DFT results

formula	symmetry	functional	result
AuInHfO$_5$	C2/m	r²SCAN	net magnetization 0.00 Bohr magnetons per atom
Ti$_3$MoC$_4$	R-3m	r²SCAN	shear modulus G 209 GPa; Young's modulus 504 GPa
Pt$_2$ZnGa	I4/mmm	r²SCAN	net magnetization 0.00 Bohr magnetons per atom
LiBeP	P6$_3$/mmc	r²SCAN	formation energy per atom -0.64 eV atom⁻¹
Y$_3$MoN$_5$	Pnma	HSE06	formation energy per atom -1.33 eV atom⁻¹
Fe$_3$Ag	Pm-3m	r²SCAN	formation energy per atom 0.33 eV atom⁻¹
Sc$_4$Mg$_3$Ag$_3$	P4mm	r²SCAN	net magnetization 0.00 Bohr magnetons per atom
CrZn$_3$P$_4$	R-3m	r2SCAN+rVV10	formation energy per atom -0.18 eV atom⁻¹